{"compound": "BaHSeBr", "space_group": "Cmc2₁, #36", "method": "DFT (r2SCAN)", "cell volume per atom [A^3/atom]": 30.8}
{"compound": "Sr₃TiAl₂O₉", "space_group": "P3̄m1, #164", "method": "r2SCAN+D3(BJ)-ATM", "near-Fermi-level density of states (DOS, window half-width ≈ 0.4 eV) [states/eV per atom]": 0.552}
{"compound": "Y₂Zr₂N₃", "space_group": "C2/m, #12", "method": "rev-vdW-DF2+U+SOC", "near-Fermi-level density of states (DOS, window half-width ≈ 0.4 eV) [states/eV per atom]": 0.389}
{"compound": "HfAuIn", "space_group": "I4/mmm, #139", "system": "(110) face, film 9.5 angstroms in thickness", "method": "DFT (r2SCAN)", "specific surface energy [J/m2]": 1.18}